Calculated properties

amorphous Al2O3 with 7.2 OH per nm², reaction O-H* + MoO2Cl2 → O-MoO2Cl* + HCl at a full inhibitor layer of bis(dimethylamino)dimethylsilane (bound by SiMe2(NMe2)2 + H* → SiC4H12N* + C2H7N; 1.8 per nm²), 1.11 nm² cell
functional: HSE06-D3(BJ)//r2SCAN+rVV10
remark: not checked against measurements; one patch of a glass that a learned potential made; the slab has a lower form
apparent activation energy relative to the separated reactants: -0.50 eV
activation energy from the adsorbed state: 1.15 eV
reaction energy with the products still adsorbed, referenced to the separated reactants: -1.07 eV
ΔE, separated reactants → separated products: -0.97 eV

amorphous HfO2 with 6.7×10¹⁴ OH/cm², reaction [C5H9O2]* + HfCp(NMe2)3 → NMe2* + [C5H9O2]Hf(C5H5)(NMe2)2* (HfCp(NMe2)3 = (cyclopentadienyl)tris(dimethylamido)hafnium) at a full inhibitor layer of pivalic acid (bound by tBuCOOH + OH* → C5H9O2* + H2O; 3.3 per nm²), 1.19 nm² supercell
functional: rev-vdW-DF2//r2SCAN+rVV10
remark: not checked against measurements; from a constrained structure, not a true saddle; one patch of a glass that a learned potential made
apparent activation energy relative to the separated reactants: 2.50 eV
activation energy from the adsorbed state: 3.10 eV

W(110) (clean surface), reaction Mo(NMe2)4 → Mo(NMe2)3* + NMe2* (Mo(NMe2)4 = tetrakis(dimethylamido)molybdenum) at a full inhibitor layer of (dimethylamino)trimethylsilane (bound by SiMe3(NMe2) → SiC5H14N* + ½ H2; 2.0 per nm²), less one molecule per cell,, 1.48 nm² supercell
functional: r2SCAN+rVV10
remark: not checked against measurements
apparent activation energy relative to the separated reactants: -2.51 eV
activation energy from the adsorbed state: 0.53 eV
increase in TS energy caused by the inhibitor, relative to the uninhibited surface, each at its best site: 2.30 eV
reaction energy with the products still adsorbed, referenced to the separated reactants: -2.86 eV

Ru(0001) (clean surface), reaction [C4H9S]* + Ru(PhEt)(Et-chd) → [C4H9S]Ru(PhEt)* + Et-chd (Ru(PhEt)(Et-chd) = (1-ethyl-1,4-cyclohexadiene)(ethylbenzene)ruthenium) at a full inhibitor layer of butanethiol (bound by BuSH → C4H9S* + ½ H2; 5.7 per nm²), 1.57 nm² supercell
functional: optB88-vdW//r2SCAN+rVV10
remark: not checked against measurements; from a constrained structure, not a true saddle; its electronic state is in doubt
apparent activation energy relative to the separated reactants: 6.46 eV
activation energy from the adsorbed state: 7.21 eV

methylated a-SiO2 slab modeling SiOCH, bearing 2.8 Si-CH3 groups and 1.4 OH groups per nm², reaction [C4H12NSi]* + Ru(tmm)(CO)3 → [C4H12NSi]Ru(tmm)(CO)2* + CO (Ru(tmm)(CO)3 = tricarbonyl(trimethylenemethane)ruthenium) at a full inhibitor layer of bis(dimethylamino)dimethylsilane (bound by SiMe2(NMe2)2 + H* → SiC4H12N* + C2H7N; 0.7 per nm²), 1.45 nm² supercell
functional: r2SCAN+rVV10
remark: not checked against measurements; an unconfirmed saddle; one patch of a glass that a learned potential made; the slab may have a lower form
apparent activation energy relative to the separated reactants: 1.36 eV
activation energy from the adsorbed state: 1.96 eV

a-Si3N4 surface bearing 4.3 NH2 groups and 4.3 NH groups per nm², reaction Mo(CO)6 → MoC6O6(NH2)* (in which the surface's Si-N bond parts, with what it took from the surface in brackets) at a full inhibitor layer of HCOOH (bound by HCOOH + NH2* → CHO2* + NH3; 4.3 per nm²), 1.16 nm² supercell
functional: ωB97M-V//r2SCAN+rVV10
remark: not checked against measurements; its edge-sharing tetrahedra may be unusually reactive; one patch of a glass that a learned potential made; the slab has a lower form
apparent activation energy relative to the separated reactants: 0.97 eV
activation energy from the adsorbed state: 1.59 eV
increase in TS energy caused by the inhibitor, relative to the uninhibited surface, each at its best site: -0.19 eV
reaction energy with the products still adsorbed, referenced to the separated reactants: -0.50 eV

Mo(110) (clean surface), reaction [C5H14NSi]* + Hf(NMe2)4 → NMe2* + [C5H14NSi]Hf(NMe2)3* (Hf(NMe2)4 = tetrakis(dimethylamido)hafnium) at a full inhibitor layer of (dimethylamino)trimethylsilane (bound by SiMe3(NMe2) → SiC5H14N* + ½ H2; 2.0 per nm²), 1.54 nm² supercell
functional: optB88-vdW//r2SCAN+rVV10
remark: not checked against measurements
apparent activation energy relative to the separated reactants: 1.82 eV
activation energy from the adsorbed state: 2.60 eV
reaction energy with the products still adsorbed, referenced to the separated reactants: -0.26 eV

amorphous InGaZnO4 with 6.9×10¹⁴ OH/cm², reaction [C6H6N]* + HfCl4 → Cl* + [C6H6N]HfCl3 at a full inhibitor layer of aniline (bound by aniline + OH* → C6H6N* + H2O; 4.3 per nm²), less one molecule per cell,, 1.16 nm² supercell
functional: rev-vdW-DF2//r2SCAN+rVV10
remark: not checked against measurements; from a constrained structure, not a true saddle; one patch of a glass that a learned potential made; the slab has a lower form
apparent activation energy relative to the separated reactants: -0.09 eV
activation energy from the adsorbed state: 0.95 eV

Si(100)-2×1:Cl, with a single Cl on every dimer atom, reaction Cl* + Si2H6 → SiH3* + SiH3Cl, 1.18 nm² supercell
functional: r2SCAN+rVV10
remark: this method missed its lab check on barriers; a higher saddle may lie on the way; the saddle covers only part of the step
apparent activation energy relative to the separated reactants: 2.14 eV

amorphous TiO2 with 4.1 OH per nm², reaction MoCl5 → MoCl4* + Cl* at a full inhibitor layer of ethanol (bound by EtOH + OH* → C2H5O* + H2O; 4.1 per nm²), less one molecule per cell,, 1.46 nm² cell
functional: rev-vdW-DF2//r2SCAN+rVV10
remark: not checked against measurements; from a constrained structure, not a true saddle; one patch of a glass that a learned potential made; the constraint may raise the top
apparent activation energy relative to the separated reactants: -1.06 eV
activation energy from the adsorbed state: 0.23 eV
increase in TS energy caused by the inhibitor, relative to the uninhibited surface, each at its best site: 0.04 eV

hydrogenated amorphous silicon carbide (SiC:H) with 42% H (modelled as Si40C44H60), reaction Si-CH3 + H2O → Si-OH + CH4 of one molecule with one Si-CH3 bond, at one 1.89 Å bond picked as typical, with the attacked Si bonded to 4 C, and the leaving C to 3 H and 1 Si at angles of 104°, 109° and 122° to the bond
functional: rev-vdW-DF2 on r2SCAN+rVV10 geometries
remark: barely checked against measurements; the glass is a bond-switching model; probably about 0.2 eV too low, to judge by coupled cluster on molecules
saddle-point energy (isolated molecule + pristine glass taken as zero): 2.00 eV
reaction barrier measured from the molecule's most stable state beside the bond: 2.36 eV

Cu(111) (clean surface), reaction Ru(EtCp)2 → C14H17Ru* + H* (by C-H scission; Ru(EtCp)2 = bis(ethylcyclopentadienyl)ruthenium) at a full inhibitor layer of diethyl sulfide (bound by Et2S → C4H9S* + ½ H2; 2.7 per nm²), 1.48 nm² supercell
functional: r2SCAN+rVV10
remark: not checked against measurements; an unconfirmed saddle; the inhibitors move aside, over an unknown barrier
apparent activation energy relative to the separated reactants: 1.08 eV
activation energy from the adsorbed state: 1.73 eV
increase in TS energy caused by the inhibitor, relative to the uninhibited surface, each at its best site: 1.12 eV

4H-SiC(0001) surface with one OH group bonded to each topmost Si, reaction O-H* + MoOCl4 → O-MoOCl3* + HCl, 0.98 nm² supercell
functional: HSE06-D3(BJ)//r2SCAN+rVV10
remark: r2SCAN+rVV10 missed its lab check on barriers; a higher saddle may lie on the way; on the hexagonally stacked one of this polytype's two terraces
apparent activation energy relative to the separated reactants: 0.54 eV

Si28B24N54C8H10 model of amorphous SiBCN with 8 at.% hydrogen, reaction Si-N + NH3 → Si-NH2 + H-N of one molecule with one Si-N bond, one typical bond, r = 1.75 Å, θ(Si–N–Si) = 99°/125° to it, nearest neighbors of attacked Si: 4 N, of leaving N: 3 Si
functional: rev-vdW-DF2 on r2SCAN+rVV10 geometries
remark: barely checked against measurements; the glass is a bond-switching model; this glass's gap and easiest reactions may be those of defects; probably about 0.2 eV too low, to judge by coupled cluster on molecules; the attacked bond doesn't fully break
saddle-point energy (isolated molecule + pristine glass taken as zero): 3.90 eV
reaction barrier measured from the molecule's most stable state beside the bond: 4.54 eV